Calculated properties

Crystal  Space group  Functional  Density of states within about 0.4 eV of the Fermi level [states/eV per atom]
PdPtSe4  P21/c  GGA-PBE  0.583